NbTiZnIn (P4mm) by r²SCAN → resistivity times mean free path, ρλ (along c) 59.60 10⁻¹⁶ Ω m²
Ge₂Sn (P4/nmm), at the lattice parameters of Ni₂Sn by GGA-PBEsol → resistivity times mean free path, ρλ (along c) 6.419 10⁻¹⁶ Ω m²
Zr₂TiAu (P4/mmm), at the lattice parameters of Zr₂TiCu by r²SCAN → resistivity times mean free path, ρλ (along c) 24.69 10⁻¹⁶ Ω m²
Ti₂Ru₃Al (P4/mmm) by GGA-PBEsol → resistivity times mean free path, ρλ (along c) 9.321 10⁻¹⁶ Ω m²
CaZn₂SiAs (I4mm) by r²SCAN → resistivity times mean free path, ρλ (along c) 8.081 10⁻¹⁶ Ω m²
Cu₂Sn₃ (P-3m1) by GGA-PBEsol → resistivity times mean free path, ρλ (along c) 6.591 10⁻¹⁶ Ω m²
SrAgSi₃ (I4mm) by r²SCAN → resistivity times mean free path, ρλ (along c) 58.83 10⁻¹⁶ Ω m²
La₂PtCuC (P4/mmm), at the lattice parameters of La₂CoCuC by GGA-PBEsol → resistivity times mean free path, ρλ (along c) 7.766 10⁻¹⁶ Ω m²
Ga₂AlAs₃ (P-3m1) by r²SCAN → resistivity times mean free path, ρλ (along c) 9.739 10⁻¹⁶ Ω m²
CdTi₂Mo (P4/mmm) by r²SCAN → resistivity times mean free path, ρλ (along c) 13.05 10⁻¹⁶ Ω m²
InSn₃ (I4/mmm) by AM05 → resistivity times mean free path, ρλ (along c) 6.437 10⁻¹⁶ Ω m²
MgLaAuGe₂ (I-4m2) by GGA-PBEsol → resistivity times mean free path, ρλ (along c) 8.360 10⁻¹⁶ Ω m², Poisson's ratio (Hill average) 0.341, longitudinal speed of sound in a polycrystal 3.884 km/s, transverse speed of sound in a polycrystal 1.908 km/s, elastic Debye temperature 232.6 K